PBEsol gives H<sub>8</sub>PdPtSr<sub>2</sub> [C2/m] an average volume per atom of 11.8 Å^3/atom.